Simulation summary

Task: estimate the SevenNet-l3i5 (machine-learned potential) result for Ta2Se3S (P3m1) (remark: doubtful: it includes the strain energy of another functional's geometry).
Answer: formation energy -0.83 eV per atom

As measured, HfN (B1, Fm-3m) has a formation enthalpy of -88.2 kcal/mol, or -1.91 eV/atom (298 K).
Task: estimate the DFT-PBEsol result for hexagonal HfN (P6_3/mmc, No. 194).
Answer: formation energy -1.95 eV per atom

Q: What does DFT (LDA) give for orthorhombic Y3Sc5N8 (Cmm2, No. 35)?
A: The formation energy is -2.18 eV per atom.

Task: estimate the MACE-MPA-0 (machine-learned potential) result for orthorhombic Pd5PtGe3 (Amm2, No. 38).
Answer: formation energy -0.53 eV per atom